DFT results

* Rh_2 on Cl-terminated Si(100)-(2×1), one Cl per dimer atom, energetically lowest form found, including reactive binding to the surface: HSE06+D3(BJ)//r2SCAN+rVV10 (remark: the same calculation in r2SCAN+rVV10 missed its lab check; an atom lies within the surface; it reacts with the surface, and a lower structure may well be missing) binding energy per atom against isolated adatoms (positive if bound) 0.30 eV, binding energy per atom against free atoms (positive if bound) 4.77 eV
* 6-atom Co cluster on TiN(111) capped by 1 ML O occupying the N sites of the following layer, lowest-energy structure found, unreacted with the surface: r2SCAN+rVV10 (remark: this method missed its lab check; an idealized termination) binding energy per atom against isolated adatoms (positive if bound) 0.29 eV, energy to detach one atom as an isolated adatom 0.79 eV, binding energy per atom against free atoms (positive if bound) 3.15 eV, energy to split into adsorbed clusters of 4 and 2 atoms 1.56 eV